Computed values

MgO [R-3m], neutral lithium interstitial (Li_i), under -2.4% of biaxial strain in the (111) plane, 32-atom cell
functional: DFT (PBE)
maximum host-atom displacement: 0.255 Å

B1 CdS, neutral native sulfur interstitial (S_i), 32-atom cell
functional: r2SCAN meta-GGA
maximum host-atom displacement: 0.965 Å

TiSn3S7Se [Cm], neutral native sulfur interstitial (S_i), 24-atom cell
functional: r2SCAN meta-GGA
maximum host-atom displacement: 1.064 Å

HfSn3O8 [C222], neutral Hf interstitial, 36-atom cell
functional: r2SCAN meta-GGA
maximum host-atom displacement: 1.732 Å

Sr3VRuO7 [I4mm], neutral V interstitial, 24-atom cell
functional: DFT (PBE)
maximum host-atom displacement: 0.585 Å

SrCaAu4O8 [I-4], neutral oxygen vacancy (V_O) (site 2 of 2), 28-atom cell
functional: DFT (PBEsol)
maximum host-atom displacement: 0.378 Å

CoGa2O4 [Fd-3m], neutral Li interstitial, 28-atom cell
functional: DFT (PBE)
maximum host-atom displacement: 1.382 Å

Ti5MoIr6 [Pm], neutral hydrogen interstitial (H_i), 24-atom cell
functional: DFT (PBEsol)
maximum host-atom displacement: 0.080 Å